| Compound | Symmetry | System | Theory | Remark | Result |
|---|---|---|---|---|---|
| Ga₂CuHf₆ | P-62m | neutral Ga on the Hf site (14-fold site), 27 atoms per supercell, pure elements as reference | optB86b-vdW | doubtful: it includes the strain energy of another functional's geometry | defect formation energy -0.28 eV |
| CuAu₉ | P2/m | - | r2SCAN | - | density 17.93 g/cm³; mean distance to the nearest neighbour 2.753 Å; lattice constant a 7.407 Å; lattice constant b 2.970 Å; lattice constant c 7.745 Å; β of the conventional cell 93.27 ° |
| AlGaCo₂Mn₂Ti₂ | P-4m2 | neutral Co on the Ti site (site 2 of 2), 32 atoms per supercell, pure elements as reference | r²SCAN+rVV10 | doubtful | defect formation energy 0.67 eV |
| AuTaHf | P4/nmm | (1 0 0) facet, 6.9 Å slab | r²SCAN+SOC | - | density of states within about 0.2 eV of the Fermi level 0.991 states/eV per atom |
| Ga2AlAs3 | Cc | (010) surface, 3.5 Å film | HISS+SOC | - | theoretical smallest direct gap 3.151 eV |
| V₂MnS₆ | C2/m | - | r²SCAN+D3(BJ) | doubtful: it includes the strain energy of another functional's geometry | energy of formation -0.90 eV per atom |
| Al₂AgSc₂ | P4/mbm | Cd substitutional on Ag, substituted fraction x = 1/6 | r²SCAN+SOC | doubtful: it includes the strain energy of another functional's geometry | substitution energy -0.05 eV |
| Zr₂HfS₃Te₃ | P1 | - | rVV10 | - | energy of formation -1.25 eV per atom |
| CaRuGa2 | Pnma | (100) surface, 3.7 Å film | HSE06 | - | work function 3.86 eV |
| Sn₄Te₅ | P-3m1 | - | LDA | - | density of states within about 0.4 eV of the Fermi level 0.472 states/eV per atom |
| GaPtCa | P-6m2 | (11-20) facet, 6.4 Å slab | HSE06 | - | theoretical band gap 0.00 eV |
| Cd₃S₂Te | P6₃mc | - | r²SCAN-L | doubtful: it includes the strain energy of another functional's geometry | energy of formation -0.66 eV per atom |
| Na₂SVO₄F₃ | P-1 | neutral vanadium on the S site, cell size N_atoms = 44 | CAM-B3LYP | doubtful | theoretical widest gap near the Fermi level 4.672 eV |
| Rb₂TeSe₂ | Cmc2₁ | (1 1 0) facet, 19.0 Å slab | LDA | doubtful: it includes the strain energy of another functional's geometry | surface energy 0.32 J/m² |
| Rb2AgCrCl6 | Fm-3m | - | PBEsol+DMFT | - | largest lasting moment of a d shell in the paramagnet 3.120 μB; largest instantaneous moment of a d shell 3.281 μB |
| Hf3RhCu2Al3 | P31m | Ga substituting for Al, 1 in 9 | r2SCAN | - | lattice constant a 6.480 Å; lattice constant c 4.042 Å; mean distance from the doped site to its 12 nearest neighbours 2.840 Å; change in volume per atom -0.172 % |
| Zn₅Hg₂CdS₈ | P3m1 | Cl substitutional on S (site 5 of 8), substituted fraction x = 1/24 | PBEsol | - | substitution energy 0.87 eV |
| ramsdellite titanium dioxide | Pnma | Ir substitutional on Ti, substituted fraction x = 1/8 | r2SCAN | - | net spin moment of the cell 1 μB; largest spin moment on one atom 0.523 μB |
| Sr4SbAs | P4/mmm | Ba substituting for Sr, 1 in 16 | r2SCAN | - | density of states within about 0.4 eV of the Fermi level 0.471 states/eV per atom |
| Ni₂ZrSi₂ | P4/nmm | - | PBEsol | - | density of states within about 0.2 eV of the Fermi level 0.444 states/eV per atom |
| Ag₁₂Au₄FeMn | P-1 | - | PBEsol | - | mean distance from Fe to its 12 nearest neighbours 2.819 Å |
| NbLaSi₃ | P6₃/mmc | - | r2SCAN | - | volume 19.6 Å³ per atom |
| OsLaRa₂O₆ | Fm-3m | (1 1 0) facet, 6.1 Å slab | PBEsol | not the ground state | electron affinity 2.65 eV |
| PtFeHf₄ | P4/mcc | (1 0 1) facet, 8.3 Å slab | r2SCAN | - | work function 3.85 eV |